compound  functional  remark  harmonic ΔG_ads at 200 °C, 10 Pa [eV]  harmonic ΔG_ads at 300 °C, 10 Pa [eV]  harmonic ΔG_ads at 400 °C, 10 Pa [eV]
HCl* on Co(0001)  r²SCAN+rVV10//rev-vdW-DF2  the same calculation in rev-vdW-DF2 missed its lab check on binding energies  0.63  0.82  1.00
NHNH* on Ru(0001)  r²SCAN+rVV10//rev-vdW-DF2  the same calculation in rev-vdW-DF2 missed its lab check on binding energies  -1.55  -1.29  -1.03
atomic I adsorbed on Si-terminated C54-TiSi2(111)  RPBE//rev-vdW-DF2  the same calculation in rev-vdW-DF2 missed its lab check on binding energies  -0.99  -0.79  -0.59
CH3F on the Ni/Si-terminated NiSi(010) surface (b < a < c setting)  rev-vdW-DF2  this method missed its lab check on binding energies  0.77  0.96  1.15
SiH3Cl adsorbed on Si-terminated tetragonal MoSi2(112)  optB88-vdW//rev-vdW-DF2  the same calculation in rev-vdW-DF2 missed its lab check on binding energies  0.68  0.89  1.10
O2 adsorbed on Ni(111)  rev-vdW-DF2  this method missed its lab check on binding energies  -0.47  -0.22  0.02
cyclo[CH(SiCl3)CHCHCHCH] on the Si termination of PtSi(011) (axis setting b < a < c)  RPBE//rev-vdW-DF2  the same calculation in rev-vdW-DF2 missed its lab check on binding energies  0.58  0.89  1.20
AlClF2 adsorbate on γ-phase TiAl(110) with Al termination  RPBE//rev-vdW-DF2  the same calculation in rev-vdW-DF2 missed its lab check on binding energies  -0.28  -0.02  0.24
C2H6 adsorbed on Ir(111)  r²SCAN+rVV10//rev-vdW-DF2  the same calculation in rev-vdW-DF2 missed its lab check on binding energies  0.60  0.79  0.98
adsorbed SiFI3 on Si-terminated CoSi2(111)  rev-vdW-DF2  this method missed its lab check on binding energies  0.70  0.96  1.23
cyclo[CH2CH2CH2CH2CH2CH2]* on Al-terminated Al3Ti(110)  rev-vdW-DF2  this method missed its lab check on binding energies  0.69  0.90  1.12
CH3F* on Pt(111)  r²SCAN+rVV10//rev-vdW-DF2  the same calculation in rev-vdW-DF2 missed its lab check on binding energies  0.66  0.85  1.03